{"formula": "HfScZnAl₃", "sg": "R3m", "xc": "LAK", "remark": "doubtful: it includes the strain energy of another functional's geometry", "energy of mixing from Sc2ZnAl3 and Hf2ZnAl3 in the R-3m structure [meV/atom]": 22.23}
{"formula": "Hf3ScZn2Al6", "sg": "R3m", "xc": "MS0", "remark": "doubtful: it includes the strain energy of another functional's geometry", "energy of mixing from Sc2ZnAl3 and Hf2ZnAl3 in the R-3m structure [meV/atom]": 13.89}